Simulation summary

Compound; Space group; Case; Functional; Remark; Result
PbSrSe2; R-3m; -; SevenNet-0 (machine-learned potential); without LO-TO splitting; top zone-centre optical mode 140 cm-1
Cs3RbAg2PAs; Pm; -; DFT (PBEsol); doubtful; me* 0.41 m_0
Nb3Br8; -; Hf_Nb defect in a sheet, 1 of 9 replaced; r2SCAN meta-GGA; -; "a-axis length 7.151 Å; geometric thickness (center to center of the outermost atoms) 3.758 Å; mean dopant–neighbour distance over the 8 closest atoms 2.769 Å; per-atom area change ΔA/A0 0.846 %"
chalcopyrite ZnGeSb2; -; -; HISS; -; theoretical energy gap 0.9 eV
Nb2SSeTe2; P3m1; -; r2SCAN+D3(BJ); -; "a-axis length 3.548 Å; length of lattice vector c 13.12 Å"
ordered Hf0.2Zr0.8Zn; P4/mmm; (110) surface, 4.6 Å thick film; SOGGA; -; DOS near EF (about ±0.2 eV) 0.950 states/eV per atom
Mo3Hf2Ge4; P2_1/c; (100) surface, 12.8 Å thick film; DFT (PBEsol); -; E_vac − EF 4.6 eV
W5V4; I4/mmm; -; DFT (PBEsol); -; "stiffness matrix element C33 429.1 GPa; stiffness matrix element C44 71.70 GPa; ν_VRH 0.350"
AlAu4Sc2Mg; R-3m; Li_Mg defect, 1 of 4 replaced; r2SCAN+D3(BJ)-ATM; doubtful: it includes the strain energy of another functional's geometry; energy of substitution 0.2 eV
Al2FeMn; Cmcm; neutral V_Fe defect, 32 atoms per supercell; DFT (PBEsol); -; maximum atomic displacement in the host lattice 0.203 Å
CoFe2Mn3; -; (010) film, ~8 Å thick, indexed on the ordered crystal's axes, outermost Mn replaced by Pt; DFT (PBEsol); doubtful: the cells may be in different spin or electronic states, so their differences needn't come from the stated change; "spin polarization around the Fermi energy -6.89 %; largest atomic spin magnetic moment 2.919 Bohr magnetons"
ordered Sn0.125Ge0.875; Imm2; Al_Ge defect (site 7 of 7), 1 of 28 replaced; HISS; -; DOS near EF (about ±0.4 eV) 0.103 states/eV per atom
HgZnSSe; P2221; (110) surface, 8.1 Å film; HSE06 hybrid DFT; -; theoretical energy gap 2.2 eV
orthorhombic VSmO3; -; -; HSE06 hybrid DFT; -; largest atomic spin magnetic moment 5.037 Bohr magnetons
In2Au; P31m; Ag_Au defect (site 1 of 2), 1 of 9 replaced; r2SCAN meta-GGA; -; DOS near EF (about ±0.4 eV) 0.404 states/eV per atom
Cs5AuAs2; R-3m; -; DFT-LDA; doubtful: it includes the strain energy of another functional's geometry; heat of formation -0.5 eV/atom
MgHgI2; -; (11-20) film, about 8 Å thick (on the ordered crystal's own axes), with Cl for the outermost I; HSE06+D3(BJ); -; ionisation energy 5.4 eV
K2NiF4-type SnBa2O4; -; Si_O defect (next to 1 Sn), 1 of 20 replaced; MACE-MPA-0 (machine-learned potential); -; energy of substitution 7.1 eV
AuPd5Sr8; I-4; Ag_Pd defect (site 1 of 2), Ag doping level: 20%; WC; -; DOS near EF (about ±0.4 eV) 0.492 states/eV per atom
Al4ZnNi2Ti; I4/mmm; Sc_Ti defect, 1 of 4 replaced; r2SCAN+SOC; -; DOS near EF (about ±0.4 eV) 0.418 states/eV per atom
VTi2Si2Ge; Cmmm; -; r2SCAN meta-GGA; -; DOS near EF (about ±0.4 eV) 0.602 states/eV per atom
GaPd2Sr2; C2/c; -; DFT (PBEsol); -; heat of formation -0.7 eV/atom
VTiGe; Pnma; (100) surface, 6.6 Å thick film; r2SCAN meta-GGA; doubtful: the cells may be in different spin or electronic states, so their differences needn't come from the stated change; surface formation energy 2.6 J/m2
ZnInAlTe4; I-4; Pb substituting for In, 1 in 8; r2SCAN meta-GGA; -; energy of substitution 1.1 eV